First-principles data

The (110) surface plane of NiAu3 (P4/mmm) (8.2-Å-thick slab) was studied in DFT-PBEsol (remark: doubtful), where its D(E) averaged from about 0.2 eV below to about 0.2 eV above EF equals 1.052 states/eV per atom.